{"formula": "Zr2Co3Si4(110) slab", "sg": "#64", "case": "7.2 Å thick layer", "xc": "r2SCAN+rVV10", "work function φ [eV]": 4.4}
{"formula": "CuIn3", "sg": "P21/m", "case": "(010) surface, 3.9 Å film", "xc": "DFT (r2SCAN)", "work function φ [eV]": 4.2}
{"formula": "GeBiGaTe4", "sg": "#160", "case": "sheet, thickness 1 layer", "xc": "DFT (LDA)", "remark": "doubtful", "work function φ [eV]": 4.9}
{"formula": "In4GaTe3Se2", "sg": "R3m", "case": "(010) surface, 8.4 Å film", "xc": "mBEEF", "work function φ [eV]": 4.8}
{"formula": "TiRhCu", "sg": "I4mm", "case": "(110) surface, 8.9 Å film", "xc": "hybrid DFT (HSE06)", "work function φ [eV]": 4.4}
{"formula": "Ba2CuO4(001) slab", "sg": "#139", "case": "19.1 Å thick layer", "xc": "rev-vdW-DF2", "work function φ [eV]": 3.4}
{"formula": "SrSn2Ge2", "sg": "P-3m1", "case": "(10-11) surface, 10.6 Å film", "xc": "MS0", "work function φ [eV]": 3.9}
{"formula": "Ti2NbC2N", "sg": "I4mm", "case": "(110) surface, 13.0 Å film", "xc": "vdW-DF3-opt2", "work function φ [eV]": 3.9}